| compound | space group | system | theory | result | expt. |
|---|---|---|---|---|---|
| Be1 Cd1 Se2 | P4̄m2, tetragonal | at the lattice parameters of BeZnSe₂ | PBEsol | theoretical direct band gap 1.927 eV | - |
| hcp Ru | P63/mmc | -2% uniaxial strain along [1-100] | HSE06 | theoretical E_gap 0.0 eV | unstrained Ru (hexagonal, P63/mmc): band gap = 0 eV (a metal, no gap) |